Simulation summary

Within rev-vdW-DF2//r2SCAN+rVV10, the reaction [C4H12NSi]* + Ru(acac)2(CO)2 → [C4H12NSi]Ru(acac)2(CO)* + CO (Ru(acac)2(CO)2 = bis(acetylacetonato)dicarbonylruthenium) at a full inhibitor layer of bis(dimethylamino)dimethylsilane (bound by SiMe2(NMe2)2 + H* → SiC4H12N* + C2H7N; 2.1 per nm²) on amorphous SiO2 with 4.1 OH per 100 Å² of surface (1.45 nm² cell) (remark: not checked against measurements; one patch of a glass that a learned potential made; the slab has a lower form) is found to have an E_TS − E(separated reactants) of 1.58 eV, a transition-state energy relative to the adsorbed state of 2.32 eV, a ΔE, separated reactants → adsorbed products of 0.33 eV and a reaction energy to the fully separated products, referenced to the separated reactants of 0.50 eV.
The reaction O-H* + Ru(EtCp)2 → O-Ru(EtCp)* + EtCpH (Ru(EtCp)2 = bis(ethylcyclopentadienyl)ruthenium) at a full inhibitor layer of acetylacetone (enol) (bound by Hacac + OH* → C5H7O2* + H2O; 3.3 per nm²), less one molecule per cell, on amorphous HfO2 with 6.7 OH per 100 Å² of surface (1.19 nm² cell) was studied in HSE06-D3(BJ)//r2SCAN+rVV10 (remark: not checked against measurements; a higher saddle may lie on the way; from a constrained structure, not a true saddle; one patch of a glass that a learned potential made), where its E_TS − E(separated reactants) equals 2.51 eV and its increase in TS energy caused by the inhibitor, relative to the uninhibited surface, each at its best site equals 1.78 eV.
Within optB88-vdW//r2SCAN+rVV10, the reaction Hf(NMe2)4 → C8H23HfN4* + H* (by C-H scission, on the surface's metal atoms; Hf(NMe2)4 = tetrakis(dimethylamido)hafnium) on 0.50 ML O/W(110) in the (2×1) phase (3-fold hollow sites) (1.13 nm² cell) (remark: r2SCAN+rVV10 missed its lab check on barriers) is found to have an E_TS − E(separated reactants) of -2.17 eV.
The reaction Ru(acac)2(CO)2 → Ru(acac)2(CO)* + CO* (Ru(acac)2(CO)2 = bis(acetylacetonato)dicarbonylruthenium) at a full inhibitor layer of (dimethylamino)trimethylsilane (bound by SiMe3(NMe2) → SiC5H14N* + ½ H2; 1.9 per nm²), less one molecule per cell, on clean Ru(0001) surface (1.57 nm² cell) was studied in r2SCAN+rVV10 (remark: not checked against measurements; from a constrained structure, not a true saddle; the inhibitors move aside, over an unknown barrier), where its E_TS − E(separated reactants) equals -3.07 eV and its increase in TS energy caused by the inhibitor, relative to the uninhibited surface, each at its best site equals 0.75 eV.
The reaction [C4H9S]* + RuO4 → [C4H9S]ORuO3* at a full inhibitor layer of butanethiol (bound by BuSH → C4H9S* + ½ H2; 5.6 per nm²) on pristine TiN(100) (1.78 nm² cell) was studied in r2SCAN+rVV10 (remark: not checked against measurements; the reference layer relaxed to a lower form; the top may be a constrained point on the way into the layer), where its E_TS − E(separated reactants) equals 0.54 eV.
The etch step (*N)3Si(NH2) + HF(g) + NH3(g) → (*N)3SiF + NH3(g) + NH3(g) (HF replacing NH2, with NH3 as the proton's relay) on NH2/NH-terminated a-Si3N4 (4.3 NH2 nm⁻², 4.3 NH nm⁻²) (at the Si that starts bonded to N at 1.72, N at 1.75, N at 1.77 and N at 1.77 Å, whose 1.72 Å bond breaks, 1.16 nm² cell) was studied in RPBE//r2SCAN+rVV10 (remark: r2SCAN+rVV10 missed its lab check on barriers; its edge-sharing tetrahedra may be unusually reactive; one patch of a glass that a learned potential made; one site of one small amorphous model; the surface is metastable, as it has a lower form), where its relative TS energy (separated reactants = 0) equals 0.67 eV and its energy barrier for the back reaction from the adsorbed product complex equals 1.92 eV.
The reaction Ru(tmm)(CO)3 → Ru(tmm)(CO)2* + CO (Ru(tmm)(CO)3 = tricarbonyl(trimethylenemethane)ruthenium) at a full inhibitor layer of acetylacetone (enol) (bound by Hacac + OH* → C5H7O2* + H2O; 2.8 per nm²) on Cu2O(100) slab with 5.6 bridge-bonded OH per nm² (native Cu oxide model) (1.43 nm² cell) was studied in rev-vdW-DF2//r2SCAN+rVV10 (remark: not checked against measurements; a higher saddle may lie on the way; from a constrained structure, not a true saddle; the constraint may raise the top), where its E_TS − E(separated reactants) equals 2.97 eV, its transition-state energy relative to the adsorbed state equals 3.32 eV and its increase in TS energy caused by the inhibitor, relative to the uninhibited surface, each at its best site equals 2.05 eV.
The reaction [C4H9O3P]H* + Ru(EtCp)2 → [C4H9O3P]Ru(EtCp)* + EtCpH (Ru(EtCp)2 = bis(ethylcyclopentadienyl)ruthenium) at a full inhibitor layer of butylphosphonic acid (bound by BuPO3H2 + OH* → PC4H10O3* + H2O; 5.4 per nm²), less one molecule per cell, on amorphous Al2O3 with 7.2 OH per 100 Å² of surface (1.11 nm² cell) was studied in r2SCAN+rVV10 (remark: not checked against measurements; one patch of a glass that a learned potential made; the reference layer relaxed to a lower form; the slab has a lower form), where its E_TS − E(separated reactants) equals 1.53 eV, its transition-state energy relative to the adsorbed state equals 2.38 eV, its ΔE, separated reactants → adsorbed products equals 0.75 eV and its reaction energy to the fully separated products, referenced to the separated reactants equals 1.41 eV.